According to optB88-vdW, C10H8Cl2CuI2N2 (space group P-1) (+1% uniaxial strain along [100]) has a harmonic mean of the directional hole effective masses of 2.167 m0 and a largest atomic spin magnetic moment of 0.474 μ_B.